Computed values

Formula & Space group & System & Method & Remark & Static dielectric constant κ \\
\hline
AlGaSc$_3$N$_5$ & R3m, No. 160 & +3% strain along [0001], no Poisson relaxation & GGA-PBEsol & - & 12.6 \\
MgBaOS & P6$_3$mc, No. 186 & using the BaCdOS cell parameters & r2SCAN+D3(BJ)-ATM & - & 9.9 \\
AlIrS & Pmn2$_1$, No. 31 & - & SOGGA & doubtful & 26.3 \\
HfZnCu$_2$S$_4$ & I$\bar{4}$2m, No. 121 & - & r²SCAN & - & 10.1 \\
CuCs$_5$O$_2$Te & P4/mmm, No. 123 & under 1.5 GPa pressure & r2SCAN+D3(BJ)-ATM & doubtful & 9.1 \\
Ba$_2$SH$_2$ & P$\bar{3}$m1, No. 164 & - & r2SCAN+D3(BJ) & - & 10.1 \\
Zn$_5$CdS$_4$Se$_2$ & P3m1, No. 156 & under 1 GPa pressure & GGA-PBEsol & - & 9.4 \\
MgGeAs$_2$ & Pna2$_1$, No. 33 & - & GGA-PBEsol & doubtful & 13.9 \\